We ran r2SCAN on a neutral zinc-on-copper antisite (site 3 of 3) in Pt<sub>2</sub>Cu<sub>5</sub>Zn (space group Pbam) (32-atom cell, from the pure elements) and found that its defect formation enthalpy ΔH<sub>f</sub> is -0.58 eV. When an atomically thin sheet of N<sub>2</sub>SI<sub>2</sub> (space group P2<sub>1</sub>/c) (1 layer) is calculated with r2SCAN+D3(BJ), the energy of cleavage is 0.16 J/m2. When a phosphorus substitutional on silicon (site 5 of 8) in GeSi<sub>8</sub>C (space group Imm2) (1 in 40) is calculated with PBEsol, the near-Fermi-level density of states (DOS, window half-width ≈ 0.4 eV) is 0.142 states/eV per atom. When a neutral vacant strontium site in strontium nickelate (space group Pm-3m) (40-atom cell, from the pure elements) is calculated with PBEsol (remark: doubtful), the defect formation enthalpy ΔH<sub>f</sub> is 8.39 eV. When V substituting for Nb in NbB2 (space group P-3m1) (1 in 18) is calculated with HSE06, the near-Fermi-level density of states (DOS, window half-width ≈ 0.4 eV) is 0.292 states/eV per atom. We ran r2SCAN on a neutral C interstitial in RuNi4 (space group I4/m) (30-atom cell) and found that its max. displacement of host atoms is 0.171 Å. We ran PBEsol on a tin substitutional on gallium in Cr<sub>6</sub>GaGe (space group Pm-3) (1 in 4) and found that its near-Fermi-level density of states (DOS, window half-width ≈ 0.4 eV) is 0.730 states/eV per atom. We ran r2SCAN-L on a neutral Ag vacancy in AuAgS4 (space group P2/c) (24-atom cell, from the pure elements) and found that its defect formation enthalpy ΔH<sub>f</sub> is 0.84 eV. We ran SevenNet-0 (machine-learned potential) on a neutral vacant lanthanum site (next to 2 Sb and 4 Se) in La<sub>2</sub>SbSe (space group P4/mmm) (32-atom cell, from the pure elements) and found that its defect formation enthalpy ΔH<sub>f</sub> is 2.24 eV. We ran HISS on LaRh<sub>2</sub>Zn<sub>5</sub> (space group Immm) and found that its near-Fermi-level density of states (DOS, window half-width ≈ 0.4 eV) is 0.364 states/eV per atom. We ran r2SCAN+D3(BJ) on an atomically thin sheet of MgS<sub>2</sub>C<sub>2</sub>O<sub>6</sub>F<sub>6</sub> (space group R-3) (1 layer) (remark: doubtful) and found that its directional harmonic mean hole mass ⟨1/m<sub>h</sub>*⟩⁻¹ is 6.074 mₑ. We ran r2SCAN on the (110) surface of Sc3AuGa2 (space group P4/mmm) (7.2 Å film) (remark: doubtful) and found that its near-Fermi-level density of states (DOS, window half-width ≈ 0.2 eV) is 0.811 states/eV per atom. When a gallium substitutional on boron in cubic boron monoarsenide (1 in 16) is calculated with r2SCAN (remark: doubtful), the substitution energy is 0.75 eV. We ran LDA on α-silver gallate (space group R-3m) and found that its theoretical max. energy gap near E<sub>F</sub> is 0.617 eV and its theoretical energy of the lowest unoccupied state relative to the highest occupied state is 0.617 eV. Measurements on AgGaO2 (R-3m) find a band gap of 2.38 eV (α, delafossite). We ran r2SCAN-L on InAlGa3BP6 (space group #8) (remark: doubtful: it includes the strain energy of another functional's geometry) and found that its E<sub>f</sub> is -0.35 eV atom⁻¹. When a neutral vacant tellurium site (site 7 of 10) in Nb<sub>3</sub>Te<sub>5</sub> (space group P1) (32-atom cell) is calculated with HISS (remark: doubtful), the theoretical max. energy gap near E<sub>F</sub> is 0.306 eV and the theoretical energy of the lowest unoccupied state relative to the highest occupied state is 0.306 eV. When a sheet of GeSeTe (space group P3m1) (1 layer) is calculated with r2SCAN+D3(BJ), the energy of cleavage is 0.34 J/m2. When a germanium substitutional on aluminum (next to 2 Co and 6 Fe) in FeCoAl<sub>2</sub> (space group Pmma) (1 in 16) is calculated with vdW-DF2 (remark: doubtful: the result may owe much to the strain of another method's geometry), the total spin moment m<sub>s</sub> of the cell is 2.33 μB and the max. atomic spin moment m<sub>s</sub> is 1.044 μB. We ran HISS on the (010) face of tantalum diarsenide (space group C2/m) (6.7 Å film) (remark: doubtful) and found that its E<sub>vac</sub> − E<sub>F</sub> is 4.89 eV. When Sr2RhPtN (space group P4/mmm) is calculated with HISS, the near-Fermi-level density of states (DOS, window half-width ≈ 0.4 eV) is 0.197 states/eV per atom. When Ba<sub>2</sub>NiPtO<sub>6</sub> (space group P3m1) is calculated with HSE06, the average electron effective mass is 1.90 mₑ. We ran PBEsol on ordered Cd<sub>0.4</sub>Zn<sub>0.6</sub>S<sub>0.4</sub>Te<sub>0.6</sub> (space group R3m) and found that its isotropic shear modulus μ (Hill approximation) is 20.12 GPa, its modulus of elasticity (Hill average) is 53.52 GPa, its single-crystal elastic constant C11 is 81.69 GPa, its single-crystal elastic constant C12 is 37.70 GPa, its single-crystal elastic constant C13 is 34.49 GPa and its single-crystal elastic constant C33 is 96.52 GPa. When a neutral Ge-on-Al antisite in BaAgAlGe2 (space group I-4m2) (25-atom cell) is calculated with r2SCAN, the average outward displacement of the defect's nearest neighbors is 0.120 Å and the max. displacement of host atoms is 0.160 Å. We ran r2SCAN on an arsenic substitutional on sulfur (site 1 of 3) in CZSiS (space group Pmn2<sub>1</sub>) (1 in 16) and found that its unit-cell edge length a is 7.285 Å, its lattice constant b is 6.466 Å, its unit-cell parameter c is 6.154 Å, its average bond length at the dopant site (4 nearest neighbors) is 2.341 Å and its relative change in volume per atom is 1.139 %.